Simulation summary

Formula & Space group & Theory & Result \\
\hline
trigonal ZnGaTeI & P$\bar{3}$m1 & r²SCAN+rVV10 & heat of formation -0.40 eV/atom \\
RaScPb & I4/mmm & r²SCAN+rVV10 & mean atomic volume 36.5 Å^3/atom \\
(001)-oriented monoclinic PtIrCl$_8$ surface & C2/m & r²SCAN+rVV10 & γ$_{surf}$ 0.12 J m⁻² \\
H$_2$N–Si–Si–F dimer with O inserted into the dimer bond (+0.5% applied strain) & - & VASP (PBE, half hole) & O 1s chemical shift -0.91 eV; 2p core-level shift (CLS) of the right-hand silicon atom 1.99 eV \\